With HSE06 ΔSCF on r2SCAN+rVV10 geometries, we obtain for a Si atom (bonded to 3 C and N) of intact adsorbed SiMe3(NMe2) on amorphous SiO₂ after drying, with 1.4 free OH/nm² and exposed, strained Si centers (coverage 0.69 per nm²) (remark: not checked against measurements; one small patch, and a learned potential made the glass; the surface is metastable, as it has a lower form) a Si 2p3/2 core-electron binding energy shift (ΔCEBE) from Si attached to N and 3 C in an isolated Me3SiNMe2 molecule of 1.27 eV.